We ran rVV10 on S-site Cl (next to 3 Sn) in SnHfS2Se2 [C2/m, no. 12] (1 out of 8) (remark: doubtful: it relaxed to a cell whose proportions differ from the given one's by over 8%) and found that its substitutional energy is -0.66 eV.
When the (10-10) surface of MgScNi [P-62m] (6.1 Å film) is calculated with r2SCAN+rVV10, the vacuum work function is 3.39 eV.
When Ni-site Bi in lanthanum nickel aluminum sulfide (La3NiAlS7) [P6_3, no. 173] (1 out of 4) is calculated with r2SCAN meta-GGA (remark: not the ground state), the a-axis lattice constant is 10.20 Å, the cell parameter along the c axis is 6.191 Å, the average distance from the dopant site to its 6 nearest neighbors is 2.762 Å and the relative variation of the volume per atom is 2.089 %.
We ran rev-vdW-DF2 on SnTi2Se6 [P-31m] and found that its mean density of states in a window of roughly ±0.4 eV centred on EF is 0.422 states/eV per atom, its Hill-averaged shear modulus GH is 17.56 GPa, its Hill Young's modulus EH is 45.32 GPa, its elastic stiffness coefficient c11 is 87.24 GPa, its elastic stiffness coefficient c12 is 34.71 GPa and its elastic stiffness coefficient c13 is 22.10 GPa.
When the (10-10) surface of Zr6PdSe2 [P-62m] (6.4 Å film) is calculated with DFT (PBEsol), the surface energy per unit area is 1.44 J/m2.
When barium strontium iron selenide (BaSrFe4Se8) [P4/m, no. 83] is calculated with PBEsol+DMFT (remark: not the ground state), the theoretical band gap is 0.00 eV.
We ran revTPSS on Co2Sb2TeS [P2_1, no. 4] (remark: doubtful: the average over energy may be far from the value at the Fermi level itself, and can even change the other way) and found that its mean density of states in a window of roughly ±0.4 eV centred on EF is 0.315 states/eV per atom.
We ran r2SCAN meta-GGA on chromium molybdenum germanide (Cr5MoGe2) [P-4m2, no. 115] and found that its E_form is 0.08 eV/atom.
When BaIrRhCu [R3m] is calculated with DFT-LDA, the net magnetization is 0.00 μ_B/atom.
When intermetallic Ti5Nb4 [Fmmm, no. 69] is calculated with r2SCAN+D3(BJ), the V/N is 17.1 Å3/atom.
We ran HSE06 hybrid DFT on Cl-site I (next to 2 Cd and 2 Sr) in CdPbSrO2Cl2 [Cm, no. 8] (1 out of 8) and found that its a-axis lattice constant is 12.30 Å, its b is 3.941 Å, its cell parameter along the c axis is 7.673 Å, its average distance from the dopant site to its 4 nearest neighbors is 3.253 Å and its relative variation of the volume per atom is 3.332 %.
When a (010)-oriented surface of radium nitride (RaN2) [C2/c, no. 15] (thickness t = 8.9 Å) is calculated with DFT (PBEsol), the mean density of states in a window of roughly ±0.2 eV centred on EF is 0.558 states/eV per atom.
We ran HISS+SOC on the (101) t-hafnium oxide surface (thickness t = 5.8 Å) and found that its theoretical band gap is 6.65 eV. Experiment gives bulk HfO2 (phase not stated) a band gap of 5.6 eV.
When yttrium tungsten nitride (YWN3) [C2/c, no. 15] is calculated with r2SCAN meta-GGA, the V/N is 15.2 Å3/atom.
We ran r2SCAN meta-GGA on the (010) surface of BaMg5Ga2 [Immm] (12.2 Å film) and found that its surface energy per unit area is 0.73 J/m2.
We ran PBEsol+D3(BJ) on Sb-site Si in K4Cu2SbBi [Amm2, no. 38] (1 out of 4) (remark: doubtful: the moment doesn't fit the electron count, so bands are partly filled on this k-mesh) and found that its net magnetic moment of the simulation cell (spin only) is 0.833 μB and its largest local magnetic moment (spin contribution) is 0.331 μB.